crystal  symmetry  method  remark  result
Ba5SnZn2  I4/mcm  r2SCAN meta-GGA  -  calculated fundamental gap including spin–orbit effects 0.00 eV
YNi2As2  I4/mmm  r2SCAN meta-GGA  -  elastic constant C11 214 GPa; elastic constant C12 67.8 GPa; elastic constant C13 97.9 GPa; elastic constant C33 179 GPa; elastic constant C44 64.3 GPa; elastic constant C66 35.5 GPa
Ag3CoZn4  P4/mmm  r2SCAN meta-GGA  -  Co-site Vzz 4.22 ×10²¹ V/m²; (Vxx − Vyy)/Vzz at the Co site 0.00; Co quadrupolar coupling magnitude 42.9 MHz; highest Co NQR frequency 9.19 MHz
BaGeMoO6  P312  r2SCAN shifted to the HSE06 gap  -  direct absorption onset at α = 1 μm⁻¹ 3.71 eV; calculated onset energy in excess of the band gap Eg 0.66 eV; direct absorption onset at α = 10 μm⁻¹ 4.12 eV; optical absorption coefficient for vertical transitions at a wavelength of 589 nm 0.00 per μm; ideal PCE at 0.5 μm absorber thickness (direct transitions only) 0.7 %
Tb2Ni2Sn  Immm  r2SCAN meta-GGA  -  bulk modulus K 97 GPa
CoF2Hg  R-3m  HSE06 hybrid DFT  -  calculated energy gap 0.0 eV
PdSiTe4  C2/m  r2SCAN+rVV10  -  elastic constant C11 50.0 GPa; elastic constant C12 25.5 GPa; elastic constant C13 20.9 GPa; elastic constant C22 105 GPa; elastic constant C23 41.6 GPa; elastic constant C33 118 GPa
C10H16ClCuN4S2  C2/c  r2SCAN+rVV10 shifted to the HSE06 gap  -  refractive index (589 nm, nearly ⊥ bc plane) 1.73; refractive index at 589 nm for light polarized along b 1.76; n at 589 nm along the indicatrix axis 9° from the crystallographic c axis 1.91
Na2Ni2B12O21  C2/c  r2SCAN+U  -  energy above the ground-state hull 0.0 meV/atom; crystal density 2.88 g/cm³
LaRh2Si2  I4/mmm  r2SCAN meta-GGA  -  La-site Vzz -6.47 ×10²¹ V/m²; (Vxx − Vyy)/Vzz at the La site 0.00; La quadrupolar coupling magnitude 32.3 MHz; highest La NQR frequency 6.91 MHz; Rh-site Vzz -3.41 ×10²¹ V/m²; (Vxx − Vyy)/Vzz at the Rh site 0.00
CsNbO6Os  Imma  r2SCAN meta-GGA  -  E_form -2.0 eV atom⁻¹
Sc4V2In3N3  C2/c  r2SCAN meta-GGA  -  E_form -1.2 eV atom⁻¹
Au3Y2Zn2  Cmcm  r2SCAN meta-GGA  -  occupation n_4d per Y atom 2.2; occupied Y 4d band center relative to the Fermi level -2.69 eV; occupation n_5d per Au atom 9.6; occupied Au 5d band center relative to the Fermi level -5.19 eV; occupation n_3d per Zn atom 10; occupied Zn 3d band center relative to the Fermi level -7.57 eV
CeGa5Pd  P4/mmm  r2SCAN meta-GGA  -  Ce-5d N(EF) per eV per Ce atom 0.35; Ce-4f N(EF) per eV per Ce atom 1.60; Pd-4d N(EF) per eV per Pd atom 0.13; Ga-4s N(EF) per eV per Ga atom 0.057; Ga-4p N(EF) per eV per Ga atom 0.24
Ba2Bi3Pt  Fmmm  r2SCAN+rVV10  -  real part of the relative permittivity at 633 nm 4.6; imaginary dielectric function ε2(633 nm) 17
AsNbTe  Immm  r2SCAN meta-GGA  -  shear modulus G 56.8 GPa; Young's modulus E 142 GPa; Poisson's ratio ν 0.25; crystal density 7.65 g/cm³; B 93.6 GPa; universal elastic anisotropy (AU) 0.40
AgPd3Zn12  P4/mmm  r2SCAN meta-GGA  -  product of resistivity and electron mean free path along the least favourable axis 9.44 ×10⁻¹⁶ Ω m²
AlO7SbSr3  I4mm  r2SCAN meta-GGA  -  calculated smallest direct gap including spin–orbit coupling (SOC) 2.49 eV
Ca3CuGe3  C2/m  r2SCAN meta-GGA  -  Ca-3d N(EF) per eV per Ca atom 0.18; Cu-3d N(EF) per eV per Cu atom 0.12; Ge-4s N(EF) per eV per Ge atom 0.011; Ge-4p N(EF) per eV per Ge atom 0.29
Ni3Sn2As2  R-3m  r2SCAN meta-GGA  -  free-carrier plasma energy without interband screening 4.03 eV; lowest plasmon energy 16.89 eV; solar energy absorption of an opaque layer 42 %; VLT (10 nm film) 17 %; hyperbolic spectral bandwidth Δ(ħω) 0.00 eV; avg. Im ε_inter for λ from 800 to 2500 nm 34
Mo3NbW2  Cmmm  r2SCAN meta-GGA  metallic, and in good metals electrons carry most of the heat  Pugh's ductility index (B/G) 2.18; longitudinal elastic wave velocity (vl) 5.82 km/s; speed of sound (transverse waves) 3.11 km/s; mean sound velocity vm 3.47 km/s; Debye temp. 410 K; κL,min 1.1 W m-1 K-1
CoPt2V  P4/mmm  r2SCAN meta-GGA  -  total DOS at the Fermi energy calculated with SOC 0.70 per eV per atom; cohesive energy with SOC 5.31 eV atom⁻¹
Al6GeW  Pm-3  r2SCAN meta-GGA  -  density of states at the Fermi level 0.31 per eV per atom
Ni2AuZn8  C2/m  r2SCAN meta-GGA  -  occupation n_3d per Ni atom 9.1; occupied Ni 3d band center relative to the Fermi level -1.85 eV; occupation n_5d per Au atom 9.8; occupied Au 5d band center relative to the Fermi level -5.55 eV; occupation n_3d per Zn atom 10; occupied Zn 3d band center relative to the Fermi level -7.85 eV